Computed values

* triclinic TeSe3O (P1, #1), +2% biaxial (010) strain at constant perpendicular cell length: MACE-MPA-0 (machine-learned potential) lowest Γ-point phonon frequency excluding acoustic modes (imaginary reported as negative) 28.12 cm-1
* cubic Ni3SnN (Pm-3m, #221), biaxially strained by +3% in the (111) plane: HISS lowest Γ-point phonon frequency excluding acoustic modes (imaginary reported as negative) 55.28 cm-1
* triclinic BeZnPb2Sb2As2 (P1, #1): PET-MAD-S 1.6 (machine-learned potential) enthalpy of formation 0.0 eV/atom
* rhombohedral ScZn2BiO6 (R3, #146): SevenNet-0 (machine-learned potential) cell volume per atom 12 Å³ per atom
* tetragonal SrMg2CuGa (I4mm, #107): DFT (r2SCAN) enthalpy of formation -0.2 eV/atom
* orthorhombic Ca2CO4 (Pnma, #62): evGW0@PBEsol calculated band gap 6.3 eV
* trigonal BaCo2F6 (P-31m, #162), ε_[11-20] = +2.4%, uniaxial: DFT-PBEsol (remark: without LO-TO splitting) top zone-centre optical mode 442 cm-1
* rhombohedral CaGeIn4Se8 (R3m, #160), in the unit cell of CaGeIn4S8: DFT (r2SCAN) (remark: doubtful: a control may not isolate what it is meant to, or may not be quite as described; without LO-TO splitting) top zone-centre optical mode 258 cm-1
* stannite Cu2HgSnTe4: PET-OMAD-S (machine-learned potential) lowest Γ-point phonon frequency excluding acoustic modes (imaginary reported as negative) 32.07 cm-1
* rhombohedral Ga3Al2P2Sb3 (R3m, #160), +6.75% shear, axes [11-20] and [1-100]: r2SCAN+rVV10 ΔE vs. the undeformed cell 15.42 meV atom⁻¹, σ_shear 2.748 GPa
* Zr6Ti4AgAu (I4/mmm): DFT (r2SCAN) (remark: without LO-TO splitting) top zone-centre optical mode 227 cm-1
* monoclinic NaLiCoSnO4 (P2/m, #10): SOGGA (remark: doubtful: it includes the strain energy of another functional's geometry) ΔH_mix relative to Na2CoSnO4 (P2/m) and Li2CoSnO4 (P2/m) 32.71 meV atom⁻¹
* Cu2ZnGeTe2S2 (Fmm2): DFT-PBEsol cell volume per atom 22 Å³ per atom
* Ru2Si (P-62m), on the lattice of Co2Si: revTPSS N(E) within ~0.2 eV of E_F 0.554 states/eV per atom
* 1T-SnSe2 (P-3m1): DFT (LDA) lowest Γ-point phonon frequency excluding acoustic modes (imaginary reported as negative) 127.8 cm-1
* ZrNbAl4 (P6/mmm): DFT-PBEsol cell volume per atom 17 Å³ per atom